Calculated properties

- hydrogenated amorphous silicon carbonitride (SiCN:H) with 21% H (modelled as Si46N32C26H28), one Ar atom, at one cell's bottleneck, in a ring of 6 Si, 3 C and 3 N atoms, centred 0.64 Å from the nearest atom of the undisturbed glass, closest contact Ar to H 2.30 Å: r2SCAN+rVV10 (remark: the glass is a bond-switching model; bonds of the glass change) distance covered in the barrier-crossing hop 4.5 Å, maximum displacement of any glass atom between the initial and final states of the hop 1.2 Å, single-hop migration barrier from the shallower site (coarser settings) 2.17 eV, activation energy for that single hop out of the deeper well (coarser computational settings) 2.65 eV
- densified amorphous SiO2, one HCl molecule, at one cell's bottleneck, in a ring of 10 Si and 10 O atoms, centred 2.08 Å from the nearest atom of the undisturbed glass, closest contact H to O 1.97 Å: r2SCAN+rVV10 (remark: the glass is a bond-switching model; for the intact gas, which may also react with the glass) distance covered in the barrier-crossing hop 4.3 Å, maximum displacement of any glass atom between the initial and final states of the hop 0.4 Å, single-hop migration barrier from the shallower site (coarser settings) 1.02 eV, activation energy for that single hop out of the deeper well (coarser computational settings) 2.12 eV
- a-SiBCN containing 8 at.% H (Si28B24N54C8H10 cell), one NH3 molecule, at the bottleneck of one cell, ring of 4 Si, 5 B and 9 N atoms, centered 1.65 Å from the nearest atom of the unperturbed glass, shortest contact N–H 1.84 Å: r2SCAN+rVV10 (remark: the glass is a bond-switching model; for the intact gas, which may also react with the glass; a lower path may be missing) distance covered in the barrier-crossing hop 2.5 Å, maximum displacement of any glass atom between the initial and final states of the hop 0.4 Å, single-hop migration barrier from the shallower site (coarser settings) 0.00 eV, activation energy for that single hop out of the deeper well (coarser computational settings) 0.88 eV
- Si27C18O45H54 supercell representing low-k OSG (SiCOH) with 2 terminal methyls per 3 Si, one CH4 molecule, at one supercell's bottleneck, with a closest H–H contact of 2.02 Å and its centre 1.98 Å from the nearest atom of the empty host: r2SCAN+rVV10 (remark: the glass is a bond-switching model; one of the path's saddles is unconfirmed, so the barrier may be too low) distance covered in the barrier-crossing hop 3.0 Å, maximum displacement of any glass atom between the initial and final states of the hop 1.1 Å, single-hop migration barrier from the shallower site (coarser settings) 0.06 eV, activation energy for that single hop out of the deeper well (coarser computational settings) 0.22 eV